Calculated properties

[harmonic transition-state theory on rev-vdW-DF2] HI* dissociation into H* and I* on CH2CHCHCH2-covered Ru(0001) (CH2CHCHCH2 coverage 2.0 nm⁻²), cell cross-section 1.02 nm^2 (remark: this method missed its lab check on clean surfaces' barriers): decadic logarithm of the forward rate coefficient in s⁻¹ at 200 °C = 11.6, decadic logarithm of the forward rate coefficient in s⁻¹ at 300 °C = 11.9, decadic logarithm of the forward rate coefficient in s⁻¹ at 400 °C = 12.0, base-10 logarithm of the per-site reverse rate constant in s⁻¹ at 300 °C and unit coverages = -8.4